Simulation summary

splitting of surface-bound CH₃N into surface-bound CH₃ and one nitrogen adatom on the silicon/titanium-terminated (131) face of C54 TiSi₂ (a-axis shortest, c-axis longest) / harmonic transition-state theory on rev-vdW-DF2 (remark: this method missed its lab check on barriers) / log₁₀ of the forward rate constant k_f (s⁻¹) at 200 °C -1.9 / log₁₀ of the forward rate constant k_f (s⁻¹) at 300 °C 0.8 / log₁₀ of the forward rate constant k_f (s⁻¹) at 400 °C 2.7 / 300 °C reverse rate constant per site at unit coverages, log10(k/s⁻¹) -1.4
splitting of Ir(CH₃)(CO)₃* into Ir(CO)₃* + CH₃* on the mixed aluminum/iridium-terminated IrAl(110) surface / harmonic transition-state theory on optB88-vdW//rev-vdW-DF2 (remark: the same calculation in rev-vdW-DF2 missed its lab check on barriers) / log₁₀ of the forward rate constant k_f (s⁻¹) at 200 °C 2.7 / log₁₀ of the forward rate constant k_f (s⁻¹) at 300 °C 4.5 / log₁₀ of the forward rate constant k_f (s⁻¹) at 400 °C 5.7 / 300 °C reverse rate constant per site at unit coverages, log10(k/s⁻¹) 1.9
*C₂H₂ → *CHC + *H on theta-CuAl₂(001) (Al-terminated) / harmonic transition-state theory on RPBE//rev-vdW-DF2 / log₁₀ of the forward rate constant k_f (s⁻¹) at 200 °C -2.0 / log₁₀ of the forward rate constant k_f (s⁻¹) at 300 °C 0.8 / log₁₀ of the forward rate constant k_f (s⁻¹) at 400 °C 2.7 / log10 of the reactive sticking coefficient at 300 °C -1.2
reaction Ru(Me-amd)2* → Ru(CH3NC(CH3)NCH2)(Me-amd)* + H* on Ru(0001), Me-amd: N,N'-dimethylacetamidinate / harmonic transition-state theory on r²SCAN+rVV10//rev-vdW-DF2 (remark: the same calculation in rev-vdW-DF2 missed its lab check on barriers) / log₁₀ of the forward rate constant k_f (s⁻¹) at 200 °C 9.6 / log₁₀ of the forward rate constant k_f (s⁻¹) at 300 °C 10.2 / log₁₀ of the forward rate constant k_f (s⁻¹) at 400 °C 10.6 / 300 °C reverse rate constant per site at unit coverages, log10(k/s⁻¹) 5.1